DFT results

crystal	symmetry	system	method	height above the unrelaxed step edge [Å]	offset from the unrelaxed step edge towards the lower terrace [Å]	shortest H-Pt distance [Å]
Pt	Fm-3m	H adatom on the (111) surface, unreconstructed, with the A step (close-packed, with a square microfacet), on the vicinal (557) surface with terraces 13.6 Å wide, one H per 8.3 Å of step, with H at the step, in an hcp hollow, bonded to 1 Pt of the step's foot and 2 Pt of the terrace	PBEsol	-1.21	3.24	1.83